First-principles data

N2 adsorption on chlorinated monoclinic HfO2(-111) bearing 2.3 μ1-Cl and 6.9 μ2-Cl per nm², 0.76 intact molecules per nm² / r2SCAN+rVV10 / d_min(N_ads···Cl_surf), nonbonded: 3.39 angstrom / maximum change in N–N bond length upon adsorption: 0.000 angstrom
1,2,4-triazole adsorbed on Si(100)-(2×1), with one Cl on each dimer atom, 0.85 intact molecules per nm² / r2SCAN+rVV10 / d_min(N_ads···Cl_surf), nonbonded: 3.20 angstrom / largest N-H bond length change, adsorbed minus free molecule: 0.002 angstrom / maximum change in N–N bond length upon adsorption: -0.001 angstrom / largest C-N bond length change, adsorbed minus free molecule: -0.001 angstrom